monoclinic Au3PtCs4 (C2/m)
functional: r2SCAN+rVV10, from the optical spectrum
plasma frequency of the Drude term: 3.13 eV

hexagonal NbLiB4 (P6/mmm)
functional: PBEsol
resistivity ρ at 300 K: 9.5 μΩ cm

cubic Cu3Ac3Sb4 (I-43d)
functional: HSE06
calculated E_gap: 0.67 eV

monoclinic Hf2SrS4 (P2/m)
functional: r2SCAN
optical transmission window width above the lowest-energy plasmon: 0.00 eV
width of the photon-energy range with indefinite permittivity: 1.11 eV
chroma in the L*a*b* color space: 18
L* colour parameter: 44
a* (+ red, − green): 9
b* color value (+ yellow, − blue): -15